{"formula": "an N dangling bond (backed by two Si) with added H near the interface of Si3N4 on the polar faces of GaN", "case": "2.7 Å into the amorphous Si3N4 from interface 1, the Ga face, (0001), of GaN against Si3N4", "xc": "HSE", "remark": "one site in one model; a lower structure may be missing; not checked against measurements", "binding energy (positive if bound) relative to interstitial H 1.8 Å into the amorphous Si3N4 (Fermi level at mid-gap of GaN) [eV]": 0.31, "binding energy (positive if bound) relative to interstitial H 1.8 Å into the amorphous Si3N4 (Fermi level at the CBM of GaN) [eV]": 0.31}